DFT results

PBEsol predicts that CdS (space group P-6m2) (remark: doubtful: it includes the strain energy of another functional's geometry) has an energy relative to wurtzite of 293.7 meV/atom.
PET-OMat-S (machine-learned potential) gives Co2 I1 P1 (space group #187) a lowest ω_opt(Γ) (< 0 if imaginary) of 67.45 cm⁻¹.